| formula | symmetry | system | functional | proportion of lattice thermal conductivity due to intermode tunnelling at 300 K (Boltzmann transport, ML interatomic potential, modified mass for one element) [%] | proportion of heat-carrying phonon scattering due to 4-phonon interactions at 300 K (Peierls-Boltzmann equation, machine-learning force field, one element assigned a different mass) [%] | phonon mean free path at 50% cumulative lattice thermal conductivity at 300 K (BTE, machine-learning potential, one element's mass changed) [nm] | phonon BTE thermal conductivity in the a direction at 300 K from an ML potential with a modified mass for one atomic species [W/m-K] | κL along b at 300 K (BTE, MLIP, one element's mass modified) [W/m-K] | c-axis κL at 300 K (MLIP, phonon BTE, one element's mass modified) [W/m-K] |
|---|---|---|---|---|---|---|---|---|---|
| Mg3P2O8 | P21/c | temperature: 300, mass of: Mg, mass: 55.9 | Boltzmann equation in PET-MAD, on a structure that the potential relaxed and DFT didn't, with Mg's mass set to 55.9 | 5.41 | 3.6 | 34.0 | 5.27 | 7.14 | 5.65 |
| Mg2P2O7 | P21/c | temperature: 300, mass of: Mg, mass: 55.9 | Boltzmann equation in PET-MAD, on a structure that the potential relaxed and DFT didn't, with Mg's mass set to 55.9 | 22.82 | 12.4 | 5.7 | 2.34 | 1.73 | 2.38 |